{"compound": "Sc3Hf3NbN8", "space_group": "R-3m", "method": "DFT (r2SCAN)", "interband contribution to ε2 at 0.5 eV": 4.4, "interband contribution to ε2 at 0.75 eV": 7.2, "interband contribution to ε2 at 1 eV": 3.8, "interband contribution to ε2 at 1.25 eV": 1.6, "interband contribution to ε2 at 1.5 eV": 1.2, "interband contribution to ε2 at 2 eV": 0.43}
{"compound": "Pt₂Rh₃Cr", "space_group": "Cmmm, No. 65", "method": "DFT (r2SCAN)", "minimum chromium–rhodium bond distance d_min [Å]": 2.63, "minimum rhodium–platinum bond distance d_min [Å]": 2.67, "Pt–Pt nearest-neighbor distance [Å]": 2.69}
{"compound": "Sc₂Co₂Ca₅O₁₂", "space_group": "C2, No. 5", "method": "r2SCAN+U", "Weiss temperature [K]": -2.2}
{"compound": "AuTi₂Zr", "space_group": "P4₂/mmc, No. 131", "method": "DFT (r2SCAN)", "ħω_p [eV]": 2.43, "Fermi-surface rms average of vF [×10⁵ m/s]": 2.23, "ρ0λ product [×10⁻¹⁶ Ω m²]": 20.5, "ωp,min [eV]": 2.20, "largest intraband plasma frequency [eV]": 2.84, "ρ0λ along the best axis [×10⁻¹⁶ Ω m²]": 16.2}
{"compound": "C8H10N4O2", "space_group": "P-1", "method": "r2SCAN + spin-orbit coupling", "valence-band spin-splitting energy [meV]": 0.00, "k-linear spin-splitting coefficient of the valence band [eV Å]": 0.00, "SOC-induced conduction-band spin splitting [meV]": 0.00, "spin-splitting coefficient α for conduction electrons [eV Å]": 0.00}
{"compound": "SnMnRb₂S₄", "space_group": "I4̄, No. 82", "method": "r2SCAN+rVV10", "formation enthalpy [eV/atom]": -1.10}
{"compound": "PtCo₄V", "space_group": "P6/mmm, No. 191", "method": "DFT (r2SCAN)", "vanadium 3d occupation number per atom": 3.9, "band center ε_3d − EF of occupied V states [eV]": -2.54, "cobalt 3d occupation number per atom": 7.7, "band center ε_3d − EF of occupied Co states [eV]": -2.87, "platinum 5d occupation number per atom": 9.0, "band center ε_5d − EF of occupied Pt states [eV]": -4.41}
{"compound": "UPb₂Na₂S₆", "space_group": "C2/m, No. 12", "method": "r2SCAN+rVV10", "computed minimum vertical gap between the valence and conduction bands [eV]": 0.94, "computed energy gap including spin-orbit interaction [eV]": 0.73}
{"compound": "Rh₂NiCaB", "space_group": "P4/mmm, No. 123", "method": "DFT (r2SCAN)", "ħω_p [eV]": 3.69, "Fermi-surface rms average of vF [×10⁵ m/s]": 3.73, "ρ0λ product [×10⁻¹⁶ Ω m²]": 15.3, "ωp,min [eV]": 3.33, "largest intraband plasma frequency [eV]": 3.86, "ρ0λ along the best axis [×10⁻¹⁶ Ω m²]": 14.1}
{"compound": "RuMn₄Ti₅", "space_group": "P4/mmm, No. 123", "method": "DFT (r2SCAN)", "shear modulus of elasticity [GPa]": 70.4, "Young's modulus [GPa]": 166, "Poisson's ratio (μ)": 0.18, "theoretical density [g/cc]": 6.68, "hydrostatic bulk modulus [GPa]": 85.4, "universal anisotropy index A^U": 0.11}
{"compound": "CoBO₃", "space_group": "P1̄, No. 2", "method": "r2SCAN+U", "second-order elastic constant C24 [GPa]": -26.2, "second-order elastic constant C25 [GPa]": 5.4, "second-order elastic constant C26 [GPa]": 1.9, "second-order elastic constant C34 [GPa]": -29.2, "second-order elastic constant C35 [GPa]": -28.2, "second-order elastic constant C36 [GPa]": 4.9}
{"compound": "Ca₂K₂PoO₆", "space_group": "C2/m, No. 12", "method": "DFT (r2SCAN)", "electronic band gap at the r2SCAN level without SOC [eV]": 2.13}
{"compound": "LiSrBiS3", "space_group": "P21/m", "method": "DFT (r2SCAN)", "minimum lithium–sulfur bond distance d_min [Å]": 2.39, "minimum bismuth–sulfur bond distance d_min [Å]": 2.80, "minimum strontium–sulfur bond distance d_min [Å]": 3.04}
{"compound": "Te", "space_group": "P6₃mc, No. 186", "method": "r2SCAN+rVV10", "DOS effective mass md* of the conduction band [m₀]": 0.16, "effective density of states in the conduction band at 300 K [per cm³]": 1.6e+18, "ΔE to next CB [eV]": 0.33, "effective hole mass [m₀]": 0.32, "mdh* [m₀]": 0.42, "effective DOS Nv (T = 300 K) [per cm³]": 6.8e+18, "experiment": "Te (P3121): hole mass 0.19 m_e (density-of-states)"}
{"compound": "Ti₄Sb₃", "space_group": "I4̄3d, No. 220", "method": "DFT (r2SCAN)", "second-order elastic constant C11 [GPa]": 210, "second-order elastic constant C12 [GPa]": 58.8, "second-order elastic constant C44 [GPa]": 55.4}
{"compound": "ScCeSi", "space_group": "I4/mmm, No. 139", "method": "DFT (r2SCAN)", "ħω_p [eV]": 1.89, "Fermi-surface rms average of vF [×10⁵ m/s]": 1.83, "ρ0λ product [×10⁻¹⁶ Ω m²]": 29.6, "ωp,min [eV]": 1.32, "largest intraband plasma frequency [eV]": 2.12, "ρ0λ along the best axis [×10⁻¹⁶ Ω m²]": 24.6}